DFT results

Calculations on orthorhombic As1 Ga1 In1 P1 (Pmm2) with AM05 yield a calculated minimum direct energy gap of 0.322 eV. Calculations on a two-dimensional structure of antimony tritelluride with HSE06 yield a calculated minimum direct energy gap of 1.228 eV.